First-principles data

Q: What does r²SCAN+rVV10 give for Na4BaO3 (space group R-3m)?
A: The mass per unit volume is 3.71 g/cm³, the decomposition energy ΔEd (compound minus competing phases) is 4 meV per atom and the crystal binding energy relative to isolated atoms is 3.65 eV atom⁻¹.

Q: What does rev-vdW-DF2 give for Sn2SF2 (space group C2/m)?
A: The mass per unit volume is 4.92 g/cm³.

Task: estimate the r2SCAN result for MgBeF4 (space group I-4).
Answer: mass per unit volume 1.57 g/cm³, decomposition energy ΔEd (compound minus competing phases) 114 meV per atom and crystal binding energy relative to isolated atoms 5.06 eV atom⁻¹

Q: What does r2SCAN give for YTc2Si2 (space group I4/mmm)?
A: The mass per unit volume is 6.63 g/cm³, the crystal binding energy relative to isolated atoms is 5.85 eV atom⁻¹ and the D(EF) is 0.879 per eV per atom.

Task: estimate the r2SCAN result for TlCaF3 (space group Pm-3m).
Answer: mass per unit volume 5.71 g/cm³, decomposition energy ΔEd (compound minus competing phases) 43 meV per atom and crystal binding energy relative to isolated atoms 4.62 eV atom⁻¹

Q: What does r2SCAN give for ErTaO4 (space group I41/a)?
A: The mass per unit volume is 9.50 g/cm³ and the decomposition energy ΔEd (compound minus competing phases) is 17 meV per atom.

Q: What does r2SCAN give for CsCu2Cl3 (space group Cmcm)?
A: The mass per unit volume is 3.83 g/cm³ and the crystal binding energy relative to isolated atoms is 3.23 eV atom⁻¹.

Task: estimate the r2SCAN result for RbVB2O6 (space group P2_1/c).
Answer: mass per unit volume 2.74 g/cm³, decomposition energy ΔEd (compound minus competing phases) 53 meV per atom and crystal binding energy relative to isolated atoms 5.97 eV atom⁻¹